Calculated properties

r²SCAN run on Rh4ScSn3 (#139) finished: intraband plasma frequency = 3.19 eV, v_F,rms = 3.59 ×10⁵ m/s, interconnect figure of merit ρλ = 19.5 ×10⁻¹⁶ Ω m², smallest intraband plasma frequency = 2.89 eV, largest principal value of ω_p = 3.33 eV, ρ_0λ along the best axis = 17.0 ×10⁻¹⁶ Ω m²
r²SCAN run on CrN (I4/m) finished: intraband plasma frequency = 2.91 eV, v_F,rms = 2.91 ×10⁵ m/s, interconnect figure of merit ρλ = 17.9 ×10⁻¹⁶ Ω m², smallest intraband plasma frequency = 1.75 eV, largest principal value of ω_p = 4.40 eV, ρ_0λ along the best axis = 7.68 ×10⁻¹⁶ Ω m²